Calculated properties

Ti3CSe in Cmcm / r2SCAN, from the optical spectrum / Drude plasma frequency 2.47 eV